Computed values

formula	symmetry	system	theory	remark	isotropic hyperfine parameter a(⁶⁹Ga) [MHz]	⁶⁹Ga anisotropic hyperfine parameter b (A∥ = a + 2b) [MHz]
wurtzite GaN	P63mc	Ge on Ga's site next to a vacancy of N, charge +1, spin 1/2, about C3v symmetry, nucleus: Ga with 4 N at 1.94 to 1.95 Å, 5.2 Å from the atom with the most spin	r2SCAN on HSE06 geometries	the isotropic part lacks core polarization; in a test radical the isotropic part was over 25% off the all-electron value	-13.7	0.23
beta-gallia	C2/m, no. 12	Mg–N complex (Mg_Ga–N_O), charge +3, spin 1/2, on the O site with 3 Ga at a mean 1.91 Å and the Ga site with 6 O at a mean 2.00 Å, about C1 symmetry, nucleus: Ga with 4 O at 1.77 to 1.98 Å, 2.58 Å from the atom with the most spin	DD-PBE0 on HSE06 geometries	the isotropic part lacks core polarization	74.6	6.96